Calculated properties

We ran r²SCAN on the ordered W0.5Mo0.5Si2(100) surface (space group #12) (15.6 Å slab) and found that its DOS near EF (about ±0.2 eV) is 0.206 states/eV per atom.

When the Al4Ni3(001) surface (space group #12) (4.6 Å slab) is calculated with GGA-PBE (remark: doubtful), the DOS near EF (about ±0.2 eV) is 0.635 states/eV per atom.

We ran LDA on the (001) surface of MnP-type CrP (space group Pnma) (11.8 Å film) (remark: doubtful) and found that its DOS near EF (about ±0.2 eV) is 0.998 states/eV per atom.

When the (110) surface of WMo3 (space group P4/mmm) (9.0 Å film) is calculated with revPBE, the DOS near EF (about ±0.2 eV) is 0.912 states/eV per atom.

We ran GGA-PBEsol on the ordered Hf0.5Zr0.5RuSb(11-20) surface (space group #160) (8.8 Å slab) and found that its DOS near EF (about ±0.2 eV) is 0.841 states/eV per atom.

When the platinum(001) surface (9.9 Å slab) is calculated with rVV10, the DOS near EF (about ±0.2 eV) is 1.859 states/eV per atom.

When the (010) surface of WMo4C5 (space group Amm2) (14.5 Å film) is calculated with GGA-PBEsol, the DOS near EF (about ±0.2 eV) is 0.358 states/eV per atom.

We ran GGA-PBEsol on the B32 CdLi(111) surface (11.5 Å slab) and found that its DOS near EF (about ±0.2 eV) is 0.455 states/eV per atom.

When the ordered Hf0.5Zr0.5C(010) surface (space group #59) (9.3 Å slab) is calculated with GGA-PBE, the DOS near EF (about ±0.2 eV) is 0.147 states/eV per atom.

When a film with its surfaces parallel to the (0001) planes of Cu3Sn (around 9 angstroms thick, outermost tin swapped out for gallium) is calculated with PW91 (remark: doubtful), the DOS near EF (about ±0.2 eV) is 0.454 states/eV per atom.

When N2TaW (space group #156) is calculated with GGA-PBEsol, the DOS near EF (about ±0.2 eV) is 0.762 states/eV per atom and the mean carrier speed at the Fermi energy is 2.749 10⁵ m/s.

We ran GGA-PBEsol on the rock-salt tin antimonide(110) surface (17.2 Å slab) and found that its DOS near EF (about ±0.2 eV) is 0.526 states/eV per atom.

We ran GGA-PBEsol on the ordered Sn1.5Ge0.5C(11-20) surface (space group #156) (5.6 Å slab) and found that its DOS near EF (about ±0.2 eV) is 0.453 states/eV per atom.

When the NiPtSi2(100) surface (space group #31) (7.0 Å slab) is calculated with r²SCAN, the DOS near EF (about ±0.2 eV) is 0.404 states/eV per atom.

We ran GGA-PBEsol on the rutile vanadium dioxide(100) surface (space group #136) (9.1 Å slab) and found that its DOS near EF (about ±0.2 eV) is 0.411 states/eV per atom, its electron spin polarization in an energy window around EF is 90.19 % and its largest local spin magnetic moment μ_spin is 1.313 μ_B.

We ran LDA (VWN) on CaF2-type nickel disilicide and found that its DOS near EF (about ±0.2 eV) is 0.303 states/eV per atom and its mean carrier speed at the Fermi energy is 6.956 10⁵ m/s.

We ran LDA on the Mo2Nb(100) surface (space group #69) (6.3 Å slab) and found that its DOS near EF (about ±0.2 eV) is 1.362 states/eV per atom.

When the palladium(II) selenide(10-10) surface (space group #194) (13.3 Å slab) is calculated with GGA-PBEsol, the DOS near EF (about ±0.2 eV) is 0.533 states/eV per atom.

We ran LDA (VWN) on a nanosheet of I2La2Te (space group #166) (2 monolayers) and found that its DOS near EF (about ±0.2 eV) is 0.514 states/eV per atom.

When the GeNiPtSi(110) surface (space group #99) (7.1 Å slab) is calculated with GGA-PBEsol, the DOS near EF (about ±0.2 eV) is 0.364 states/eV per atom.

When the TiW(010) surface (space group #65) (11.3 Å slab) is calculated with r²SCAN+rVV10, the DOS near EF (about ±0.2 eV) is 1.319 states/eV per atom.

We ran GGA-PBEsol on the (001) surface of CrB (space group Cmcm) (10.1 Å film) (remark: doubtful) and found that its DOS near EF (about ±0.2 eV) is 0.883 states/eV per atom.

We ran LDA on the ordered W0.5Mo0.5N(10-10) surface (space group #164) (9.8 Å slab) and found that its DOS near EF (about ±0.2 eV) is 0.456 states/eV per atom.

When the L12 FeNi3(111) surface (space group #221) (8.2 Å slab) is calculated with GGA-PBE, the DOS near EF (about ±0.2 eV) is 0.857 states/eV per atom, the electron spin polarization in an energy window around EF is -68.54 % and the largest local spin magnetic moment μ_spin is 2.958 μ_B.